compound & case & theory & remark & result \\
\hline
amorphous HfO2 with 6.7 F per nm² & C atom (bonded to 3 H and Al; C-Al 1.97 Å) of intact adsorbed AlMe2Cl, coverage 0.84 per nm² & r2SCAN ΔSCF on r2SCAN+rVV10 geometries & not checked against measurements; one small patch, and a learned potential made the glass; the surface is metastable, as it has a lower form & ΔBE(C 1s) vs. C bonded to 3 H and Al in AlMe2Cl(g) -1.18 eV; initial-state effect on the C 1s BE shift relative to the C atom bonded to 3 H and Al in AlMe2Cl vapor 0.05 eV; final-state part of the C 1s binding-energy shift vs. C bonded to 3 H and Al in gas-phase AlMe2Cl -1.23 eV \\
bare Mo(110) & C atom (bonded to H, 2 C and Ru, and to Mo of the surface; C-C 1.44 to 1.49 Å, C-Ru 2.18 Å, C-surface Mo 2.46 Å) of intact adsorbed (benzene)(1,3-cyclohexadiene)ruthenium, coverage 0.89 per nm² & r2SCAN ΔSCF on r2SCAN+rVV10 geometries & not checked against measurements; partly dissociated, with a bond stretched by over 18% & core-level C 1s binding-energy shift (relative to C bonded to H, 2 C and Ru in gaseous Ru(C6H6)(chd), 1.42, 1.43 and 2.13 Å from its heavy neighbours, after adding the adsorbate-free surface's work function) -0.44 eV; initial-state part of the C 1s shift (relative to C bonded to H, 2 C and Ru in gaseous Ru(C6H6)(chd), 1.42, 1.43 and 2.13 Å from its heavy neighbours, after adding the adsorbate-free surface's work function) 2.12 eV; final-state (screening) part of the C 1s shift (relative to C bonded to H, 2 C and Ru in gaseous Ru(C6H6)(chd), 1.42, 1.43 and 2.13 Å from its heavy neighbours, after adding the adsorbate-free surface's work function) -2.56 eV \\
amorphous SiO2 terminated with 2.1 OSiMe3 and 2.1 OH per nm² & C atom (in C2H4O; bonded to H, O and C, and to C of the surface) of reacted MeCHO (turned into C3H7O (with CH3 from the slab, on Si)), coverage 0.69 per nm² & r2SCAN ΔSCF on r2SCAN+rVV10 geometries & not checked against measurements; one small patch, and a learned potential made the glass; the surface is metastable, as it has a lower form; other products may be lower & core-level C 1s binding-energy shift (relative to C bonded to H, O and C in gaseous MeCHO) -2.75 eV; initial-state part of the C 1s shift (relative to C bonded to H, O and C in gaseous MeCHO) -1.23 eV; final-state (screening) part of the C 1s shift (relative to C bonded to H, O and C in gaseous MeCHO) -1.52 eV \\
surface-hydroxylated m-ZrO2(-111) (4.5 OH_br/nm²) & C atom (in C11H24HfN3; bonded to 3 H and N; one of 6 alike) of reacted HfCp(NMe2)3 (turned into C11H24HfN3 (with H from the slab, on O)), coverage 0.75 per nm² & PBEsol ΔSCF on r2SCAN+rVV10 geometries & not checked against measurements; other products may be lower & C 1s BE shift with respect to C attached to 3 H and one N in the free CpHf(NMe2)3 molecule -0.73 eV \\
β-Si3N4(0001) with 6.0 NH2 and 6.0 NH per nm² & C atom (in C13H17HfO; bonded to H, 2 C and Hf; one of 8 alike) of the adsorbed product of the step N-H* + Hf(MeCp)2Me(OMe) → N-Hf(MeCp)2(OMe)* + CH4, coverage 0.67 per nm² & r2SCAN ΔSCF on r2SCAN+rVV10 geometries & not checked against measurements; the product may have lower forms & core-level C 1s binding-energy shift (relative to C bonded to H, 2 C and Hf in gaseous Hf(MeCp)2Me(OMe), a mean over 4 such atoms) -1.00 eV; initial-state part of the C 1s shift (relative to C bonded to H, 2 C and Hf in gaseous Hf(MeCp)2Me(OMe), a mean over 4 such atoms) -0.13 eV; final-state (screening) part of the C 1s shift (relative to C bonded to H, 2 C and Hf in gaseous Hf(MeCp)2Me(OMe), a mean over 4 such atoms) -0.87 eV \\
nitrided SiO2 on the 4H-SiC{0001} faces & C atom (bonded to 1 F at 1.43 Å and 3 Si at 1.90 to 1.96 Å; bonded to the added F; 0.9 Å into the 4H-SiC from the interface at the C face (000-1) of 4H-SiC) at a C dangling bond (backed by three Si) with added F (charge 0; 0.2 Å into the 4H-SiC from the interface at the C face (000-1) of 4H-SiC) in a stack & r2SCAN ΔSCF on HSE06 geometries & atoms' shifts narrowly missed their lab check; one small model of the interface & ΔBE (C 1s, same atom, with defect minus without) 1.97 eV \\
clean Si(100)-p(2×2) with buckled dimers & C atom (bonded to 2 H, N and C) of intact adsorbed EtNH2, coverage 0.85 per nm² & HSE06 ΔSCF on r2SCAN+rVV10 geometries & not checked against measurements & core-level C 1s binding-energy shift (relative to C bonded to 2 H, N and C in gaseous EtNH2) 0.18 eV \\
amorphous Al2O3 surface at a coverage of 7.2 OH per nm² & C atom (in a molecule with no bond to the surface; bonded to 3 H and C; one of 2 alike) of intact adsorbed SiMe3(NEt2), coverage 0.90 per nm² & HSE06 ΔSCF on r2SCAN+rVV10 geometries & not checked against measurements; one small patch, and a learned potential made the glass; the surface is metastable, as it has a lower form & core-level C 1s binding-energy shift (relative to C bonded to 3 H and C in gaseous SiMe3(NEt2)) -0.41 eV \\
AlN(0001) slab with three F adatoms per four first-layer Al atoms & C atom (bonded to 3 H and Ga) of intact adsorbed GaMe3, coverage 1.00 per nm² & HSE06 ΔSCF on r2SCAN+rVV10 geometries & not checked against measurements; the slab has an unscreened polarization field; at best metastable, as a reacted form is lower; a bond of the surface opens & ΔE_B(C 1s) relative to gas-phase TMGa (C bound to 3 H and Ga) -0.04 eV \\
clean (10-10) surface of wurtzite ZnO & C atom (bonded to 3 H and C) of intact adsorbed EtSH, coverage 0.75 per nm² & PBEsol ΔSCF on r2SCAN+rVV10 geometries & not checked against measurements; at best metastable, as a reacted form is lower & ΔE_B(C 1s) relative to C bonded to 3 H and C in C2H5SH(g) -0.30 eV \\
4H-SiC & complex of a germanium substitutional on silicon and a carbon-site vacancy, 4H polytype, charge 0, on the C site with 4 Si at 1.89 Å and the Si site with 4 C at 1.89 to 1.90 Å, atom: C with 3 Si at 1.87 to 1.90 Å and 1 Ge at 2.10 Å, 2.1 Å from the defect & PBEsol ΔSCF on r2SCAN geometries & such values missed their lab check & C 1s core-level shift relative to the same site in the perfect crystal 0.15 eV; C 1s core-level shift with respect to the site-averaged pristine bulk value 0.12 eV \\
bare Ta(110) & C atom (in CH3; bonded to 3 H, and to 3 Ta of the surface) of the adsorbed product of the step GaMe3 → GaMe2* + Me*, coverage 0.81 per nm² & PBEsol ΔSCF on r2SCAN+rVV10 geometries & not checked against measurements; the product may have lower forms & E_B(C 1s) + Φ(adsorbate-free surface) − E_B(C 1s, C bonded to 3 H and Ga in gas-phase GaMe3) -0.48 eV \\